We ran r2SCAN with HSE06 band edges on a substitutional potassium impurity at the barium site in tetragonal perovskite BTO (under the most favorable growth conditions for the defect) (remark: further charges may be stable; By its imaginary polar vibration the perfect crystal would distort at 0 K, and these numbers are for the undistorted form) and found that its defect formation energy ΔHD,q (q = -1, EF = EV) is 1.73 eV.
When FO7Sb3 (010) (space group No. 65) (terminated by Sb over O) is calculated with r2SCAN, the surface energy is 1.1 J/m^2.
When Sn on Ge's site in Sn3GeO8 (space group Immm) (in the growth that favours it most) is calculated with r2SCAN with HSE06 band edges (remark: Its formation energy is below zero at every Fermi level, so either the crystal takes up this defect in bulk, or a competing phase that would limit it isn't listed), the midgap formation energy is -0.24 eV.
We ran r2SCAN with HSE06 band edges on Mg vacancy in MgZnO2 (space group Pmc21) and found that its ZPL of the conduction-band-to-defect transition (initial charge state -1) is 1.58 eV, its dFC (electron capture, initial charge state -1) is 0.75 eV, its mean phonon energy ħω for electron capture at q = -1 is 57 meV, its lower bound on the Huang–Rhys factor S for electron capture in charge state -1 is 13.3, its classical NMP barrier (e⁻ capture, initial charge state -1) is 0.23 eV and its PL peak position for radiative electron capture by the -1 charge state is 0.83 eV.